Computed values

BaSrRu₂O₆ in Imm2, biaxially strained by -2% in the (001) plane | WC | density of states within about 0.2 eV of the Fermi energy 0.564 states/eV per atom | spin polarisation of the electronic states near the Fermi level -0.50 % | max. atomic spin moment ms 0.986 μ_B